Simulation summary

PET-OMAD-S (machine-learned potential) run on yttrium gallium phosphide (Y₂GaP₃) (space group P6̄m2, no. 187) finished: lowest ω_opt(Γ) (< 0 if imaginary) = 27.99 cm-1
rigid-ion Morse (force field) run on ordered Ge₀.₂₅Si₀.₇₅O₂ (space group C2, no. 5), (001) in-plane biaxial strain of -1.5% finished: V/N = 14 Å^3/atom